| formula | case | functional | remark | result |
|---|---|---|---|---|
| a shorted capacitor of tetragonal (P4mm) BaTiO3 (001) between Al(001) electrodes | 17 cation planes thick, ending in BaO, fcc Al strained to fit the film, abrupt single-domain model | RPBE on r2SCAN+rVV10 geometries | the same calculation in HSE06 missed its lab check; an electrode reconstructed; sensitive to spin; carriers spilled into the film in r2SCAN+rVV10, so barriers and fields reflect a pinned band edge, not the interface; rough, as the potential in the film isn't linear | conduction-band offset from the electrode Fermi level (P away from the interface) -0.39 eV; electron SBH at the interface on the head side of the polarization vector -0.41 eV; Φ_p (P pointing away from the interface) 2.25 eV; hole barrier height for polarization directed toward the interface 2.27 eV |
| bare TiN(100) | reaction MoOCl4 → MoOCl3* + Cl* at a full inhibitor layer of ethanol (bound by EtOH → C2H5O* + ½ H2; 6.7 per nm²), 1.78 nm² cell, gas at 10 Pa | transition-state theory on rev-vdW-DF2//r2SCAN+rVV10 | not checked against measurements; a product has no bond to the surface, and might desorb; each molecule is taken to wait as the bound ion; the adsorbed precursor is ionized, so this holds only at about one per cell; the product can fall back, so it assumes a further step that takes 1 s; with estimated vibrations | log10 of the net rate per site in s⁻¹ at 250 °C, ignoring competing reactions -4.7; log10 of the net rate per site in s⁻¹ at 400 °C, ignoring competing reactions -6.8; log10 of the net rate per site in s⁻¹ at 550 °C, ignoring competing reactions -8.1 |
| gaseous SnCl3(OCH2CF3) | name: trichloro(2,2,2-trifluoroethoxo)tin | ωB97X-D3(BJ) | - | zero-point vibrational energy 1.410 eV |
| amorphous InGaZnO4 (cooled at 3 K/ps) | O atom (bonded to 2 In, 1 Ga and 1 Zn; to 2 In and 1 Ga without the defect; 3.56 Å from the defect) at interstitial H (charge -1; as a hydroxyl; nearest metals Ga at 2.4 Å, Zn at 2.6 Å, Ga at 2.6 Å, In at 2.7 Å and In at 2.9 Å) | LAK on r2SCAN geometries | such values missed their lab check; a learned potential made the glass; metals trap two of the electrons, and in HSE06 such forms are almost never as stable as charge +1; includes a lasting rearrangement of the glass | ¹⁷O quadrupolar coupling constant C_Q -1.82 MHz |